Simulation summary

ωB97X-D3(BJ) run on the gas-phase reaction MoCl5 + HOSiH2OSiH2OH → Mo(OSiH2OSiH2OH)Cl4 + HCl, second reactant: a molecular model of a pair of neighbouring silanols; surface modeled: silica finished: H-O Mayer bond order (longer reacting bond in the second reactant) = 0.93
ωB97X-D3(BJ) run on gas-phase reaction SiCl3(CH2CH2CH3) + HOSiH2OSiH2OH → SiCl2(CH2CH2CH3)(OSiH2OSiH2OH) + HCl, second reactant: a molecular model of a pair of neighbouring silanols; surface modeled: silica finished: H-O Mayer bond order (longer reacting bond in the second reactant) = 0.93
ωB97X-D3(BJ) run on the gas-phase reaction MoOCl4 + HOSiH2OSiH2OH → MoO(OSiH2OSiH2OH)Cl3 + HCl, second reactant: a molecular model of a pair of neighbouring silanols; surface modeled: silica finished: H-O Mayer bond order (longer reacting bond in the second reactant) = 0.93